compound	symmetry	system	theory	remark	formation energy [eV]
Sc2Rh4ZnGa	P4/mmm	neutral Zn-on-Rh antisite, 32-atom cell, from the pure elements	PET-MAD-S 1.6 (machine-learned potential)	-	1.3
Bi3ScSb2Te9	P3m1	neutral antimony-on-bismuth antisite (Sb_Bi) (site 3 of 3), 45-atom cell, from the pure elements	rVV10	-	0.2
HfMoN	P3m1	neutral Mo vacancy, 27-atom cell, from the pure elements	DFT-PBEsol	-	2.3
Al5GaAs6	Pmm2	neutral interstitial hydrogen (H_i), 24-atom cell, from the pure elements	DFT (LDA)	doubtful: it includes the strain energy of another functional's geometry	1.5